Computed values

compound; system; method; distance between the yttrium solute and its closest molybdenum neighbor [angstrom]; net atomic charge of the Y solute (Bader) [e]; Voronoi volume of the Y solute [Å3]
Y at the Σ5 (310)/[001] symmetric tilt GB in body-centred cubic Mo; preferred segregation site, areal solute density 1/0.78 nm⁻²; DFT (r2SCAN); 2.74; 1.31; 19.3